α-quartz SiO2 in P3221, zirconium incorporated on the silicon sublattice, charge -1, spin 1/2, about C2 symmetry, nucleus: Si with 4 O at 1.60 to 1.62 Å, 4.96 Å from the atom with the most spin, mean of 2 alike
functional: r²SCAN on HSE06 geometries
remark: a lower, rearranged state exists; the isotropic part lacks core polarization
isotropic hyperfine interaction with the ²⁹Si nucleus: -6.98 MHz
anisotropic ²⁹Si hyperfine constant b (A∥ = a + 2b): -0.24 MHz

a-InGaZnO (In:Ga:Zn = 1:1:4), Zn atom (bonded to 3 O and 1 H; to 4 O without the defect; 1.74 Å from the defect) at an O vacancy holding one H (charge +1; as H on metal; the missing O was bonded to 1 Ga and 2 Zn; nearest metals Zn at 1.9 Å, Ga at 1.9 Å, Zn at 2.3 Å, Zn at 3.5 Å and In at 3.6 Å)
functional: r2SCAN
remark: such values missed their lab check; a learned potential made the glass
C_Q(⁶⁷Zn): 12.6 MHz
EFG asymmetry parameter η: 0.15